Computed values

C2/c Nb2O5(111) on P21/c La2SiO5(100)
functional: r²SCAN+rVV10
W_sep: 1.40 J m-2
d_min (film–substrate): 2.02 angstrom
interfacial dipole shift: 1.60 eV

F-43m BeTe(110) on I4/mmm Ba2ZnN2(001), fit 2
functional: r²SCAN+rVV10 with HSE06 band edges
valence band offset ΔE_v (positive if lower in Ba2ZnN2): -1.75 eV
conduction band offset ΔE_c (positive if lower in Ba2ZnN2): -0.550 eV

hexagonal LaSeF(10-14)/cubic CaSe(100) heterojunction, fit 2
functional: r²SCAN+rVV10 with HSE06 band edges
valence band offset ΔE_v (positive if lower in CaSe): -0.572 eV
conduction band offset ΔE_c (positive if lower in CaSe): -0.970 eV

orthorhombic nickel monogermanide in #62
functional: DFT (r2SCAN)
rigidity modulus: 71 GPa
E: 184 GPa